Within r2SCAN+rVV10, one N2 molecule in amorphous GeSe2 (at one cell's lowest site, centred 3.61 Å from the nearest atom of the undisturbed glass, closest contact N to Se 3.53 Å, at rest) (remark: a learned potential made the glass) is found to have a total Bader charge of the molecule of -0.05 e, a guest molecule bond length of 1.113 angstrom, a largest atomic displacement u_max (glass atoms only) of 0.14 angstrom and a ΔE_strain of the amorphous host of 0.01 eV.